Calculated properties

Task: estimate the MACE-MPA-0 (machine-learned potential) result for Sn2Ni3Ag2 (Cm, No. 8) (remark: without LO-TO splitting).
Answer: maximum zone-center phonon frequency (no LO-TO splitting) 215 cm-1

Q: What does PBEsol give for Cd substituting for Cu in stannite Cu2MnSnS4 (I-42m) (1 in 8)?
A: The mean density of states in a window of roughly ±0.4 eV centred on EF is 0.193 states/eV per atom, the spin polarisation near the Fermi level is -20.73 %, the total spin moment per cell is 18.93 μ_B and the largest atomic spin magnetic moment is 3.742 μ_B.